Calculated properties

When intermetallic Sr₃AgGa₂ [Cmmm] is calculated with r²SCAN, the mean Bader basin volume (Sr) is 21.2 Å³, the mean Bader basin volume (Ag) is 37.1 Å³ and the mean Bader basin volume (Ga) is 37.5 Å³.

We ran r²SCAN on intermetallic Ba₂Au₁₅Sn₂ [R3̄m] and found that its states at the Fermi level per eV per atom of its element (Ba 5d) is 0.44, its states at the Fermi level per eV per atom of its element (Au 5d) is 0.088, its states at the Fermi level per eV per atom of its element (Sn 5s) is 0.035 and its states at the Fermi level per eV per atom of its element (Sn 5p) is 0.52.

When intermetallic NbVMn₂ [Pmma] is calculated with r²SCAN, the resistivity times mean free path along worst axis is 12.2 ×10⁻¹⁶ Ω m² and the spin polarisation of current is 10 %.

We ran r²SCAN on Fe4NiRh [C2/m] and found that its resistivity times mean free path along worst axis is 10.3 ×10⁻¹⁶ Ω m² and its spin polarisation of current is 59 %.

When intermetallic NbPdGa₂ [P4/mmm] is calculated with r²SCAN, the mean Bader charge (Nb) is 0.60 e, the mean Bader charge (Pd) is -0.59 e and the mean Bader charge (Ga) is -0.01 e.

We ran r²SCAN on intermetallic NiCu₅ [C2/m] and found that its reflectance (450 nm) is 59 %, its reflectance (550 nm) is 65 %, its reflectance (633 nm) is 68 % and its reflectance (650 nm) is 68 %.

When CrPaAsO₆ [P3̄1c] is calculated with r²SCAN+U, the states at the Fermi level is 0.080 per eV per atom.

When intermetallic LaRhPdSn₂ [P2₁/m] is calculated with r²SCAN, the states at the Fermi level is 0.56 per eV per atom.

We ran r²SCAN on intermetallic Y₃Pd₂In₄ [P6̄] and found that its mean Bader charge (Y) is 1.63 e, its mean Bader charge (Pd) is -1.45 e and its mean Bader charge (In) is -0.50 e.

When Ce3Pt5Si [Imma] is calculated with r²SCAN, the mean Bader basin volume (Ce) is 18.7 Å³, the mean Bader basin volume (Pt) is 22.7 Å³ and the mean Bader basin volume (Si) is 10.7 Å³.

We ran r²SCAN on Sc₂O₂Se [I4/mmm] and found that its electron density of states mass is 5.5 m_e, its effective density of conduction states at 300 K is 3.2e+20 per cm³, its distance to the next conduction band is 0.98 eV, its hole mass is 0.54 m_e, its hole density of states mass is 3.2 m_e and its effective density of valence states at 300 K is 1.5e+20 per cm³.

We ran r²SCAN on intermetallic AgAu₅Zn₄ [P4/mmm] and found that its electrons per atom (filled shells, Ag 4d) is 9.9, its band centre from the Fermi level (filled shells, Ag 4d) is -4.60 eV, its electrons per atom (filled shells, Au 5d) is 9.8, its band centre from the Fermi level (filled shells, Au 5d) is -5.01 eV, its electrons per atom (filled shells, Zn 3d) is 10 and its band centre from the Fermi level (filled shells, Zn 3d) is -7.92 eV.

We ran r²SCAN on TlPbO(AsO₄) [C2/c] and found that its energy above hull is 0.0 meV/atom, its cohesive energy is 3.99 eV/atom, its density is 7.88 g/cm³ and its formation energy with spin-orbit coupling is -1.187 eV/atom.

When CuMg₃O₄ (copper magnesium oxide) [Pm3̄m] is calculated with r²SCAN, the wavelength (dip in reflectance) is 470 nm and the reflectance (dip in reflectance) is 1 %.

When Cs₂RhBr₆ (cesium rhodium bromide) [Fm3̄m] is calculated with r²SCAN+rVV10, the electrons per atom (filled shells, Cs 5p) is 6.0, the band centre from the Fermi level (filled shells, Cs 5p) is -6.50 eV, the electrons per atom (filled shells, Rh 4d) is 7.6, the band centre from the Fermi level (filled shells, Rh 4d) is -2.66 eV, the electrons per atom (filled shells, Br 4p) is 5.4 and the band centre from the Fermi level (filled shells, Br 4p) is -1.56 eV.

We ran HSE06 on MgV₂Br₆ (magnesium vanadium bromide) [C2/m] and found that its calculated band gap is 4.11 eV.